Simulation summary

Within hybrid DFT (HSE06), a Ga antisite on the As site (Ga$_{\mathrm{As}}$) in zinc-blende gallium(III) arsenide (F$\bar{4}$3m) (charge +1, spin 3/2, about Td symmetry, nucleus: As with 4 Ga at 2.45 Å, 8.03 Å from the atom with the most spin, mean of 12 alike) (remark: the ground state is unsure; the isotropic part lacks core polarization; in a test radical the isotropic part was over 25% off the all-electron value) is found to have a smallest-magnitude principal value of the ⁷⁵As hyperfine tensor of 2.85 MHz, a ⁷⁵As hyperfine principal component A$_2$ (ordered by magnitude) of 2.90 MHz and a largest-magnitude principal value of the ⁷⁵As hyperfine tensor of 9.02 MHz.

Within hybrid DFT (HSE06), an As–vacancy defect pair (As$_{\mathrm{Si}}$–V$_{\mathrm{C}}$) in 4H-carborundum (4H polytype, charge 0, spin 1/2, on the hexagonal site of Si and the quasi-cubic site of C, about Cs symmetry, nucleus: As with 3 C at 1.97 to 2.01 Å, part of the defect, 3.07 Å from the atom with the most spin) (remark: the isotropic part lacks core polarization; in a test radical the isotropic part was over 25% off the all-electron value) is found to have a smallest-magnitude principal value of the ⁷⁵As hyperfine tensor of 8.71 MHz, a ⁷⁵As hyperfine principal component A$_2$ (ordered by magnitude) of 25.1 MHz and a largest-magnitude principal value of the ⁷⁵As hyperfine tensor of 37.8 MHz.

Within hybrid DFT (HSE06), an As–O defect pair (As$_{\mathrm{Si}}$–O$_{\mathrm{i}}$) in α-quartz silicon dioxide (P3$_2$21) (charge 0, spin 1/2, about C1 symmetry, nucleus: As with 5 O at 1.71 to 1.78 Å, part of the defect, 1.72 Å from the atom with the most spin) (remark: the isotropic part lacks core polarization; in a test radical the isotropic part was over 25% off the all-electron value) is found to have a smallest-magnitude principal value of the ⁷⁵As hyperfine tensor of -144 MHz, a ⁷⁵As hyperfine principal component A$_2$ (ordered by magnitude) of -146 MHz and a largest-magnitude principal value of the ⁷⁵As hyperfine tensor of -154 MHz.

An As-on-Zr substitution (As$_{\mathrm{Zr}}$) in monoclinic zirconium oxide (charge -2, spin 1/2, about C1 symmetry, nucleus: As with 2 O at 1.84 to 1.85 Å, part of the defect and with the most spin) was studied in hybrid DFT (HSE06) (remark: this charge is never the stable one; the isotropic part lacks core polarization; in a test radical the isotropic part was over 25% off the all-electron value), where its smallest-magnitude principal value of the ⁷⁵As hyperfine tensor equals -401 MHz, its ⁷⁵As hyperfine principal component A$_2$ (ordered by magnitude) equals -416 MHz and its largest-magnitude principal value of the ⁷⁵As hyperfine tensor equals 442 MHz.